Within r²SCAN, hydrogen trapped by the tantalum vacancy in Ta₄N₅ (space group I4/m) (H coordinated by 1 N) (remark: not checked against measurements) is found to have a binding energy Eb between the vacancy and the H interstitial (zero-point vibrations omitted, positive if binding is favourable) of 1.16 eV and an E_bind(H_i–vacancy) incl. ZPE (attraction positive) of 1.16 eV.